Calculated properties

| formula | symmetry | functional | remark | mixing enthalpy with respect to P4/nmm LaSnO and P4/nmm LaPbO [meV per atom] |
|---|---|---|---|---|
| La4Sn3PbO4 | I4mm | rev-vdW-DF2 | doubtful: it includes the strain energy of another functional's geometry | 2.163 |
| La2SnPbO2 | P4mm | r2SCAN+rVV10 | - | 3.218 |